* Al2Se3 (I41md), neutral Se vacancy (2-fold site), 30-atom cell, Al-rich: DFT (PBEsol) E_f 1.66 eV